DFT results

HSE06 gives Ga4GeSiS4 in R3m a theoretical Eg^dir of 1.32 eV. r2SCAN+rVV10 gives CsBrF4 in Immm a pressure coefficient of the mean refractive index of 24.43 10⁻³ per GPa, a highest AO figure of merit for longitudinal acoustic waves of 22.53 10⁻¹⁵ s³/kg and a maximum Brillouin figure of merit n⁷p²/(ρv) of 232.2 10⁻⁹ m² s/kg.